First-principles data

Formula & Functional & D$_{ZFS}$ [MHz] & Zero-field splitting parameter E [MHz] & Isotropic ¹³C hyperfine coupling constant A$_{iso}$ at C1 [MHz] & ¹³C anisotropic hyperfine parameter b (C1 site) [MHz] \\
\hline
NV⁻ in 3C-SiC with back C at (−1.4, +0.6, −1)% strain & PBE (216 sites) & 1032 & 194 & 55.0 & 28.4 \\